Computed values

crystal & symmetry & theory & theoretical smallest valence-to-conduction band separation at the same k-point [eV] \\
\hline
Ba3 Se7 Th1 & Imm2, No. 44 & HSE06 & 1.78 \\
B2 Na2 O10 Te1 Y2 & P2$_1$/c, No. 14 & HSE06 & 5.09 \\
Mn1 O3 Zn1 & R$\bar{3}$, No. 148 & HSE06 & 3.42 \\
inverse spinel MgIn$_2$S$_4$ & Imma, No. 74 & HSE06 & 2.04 \\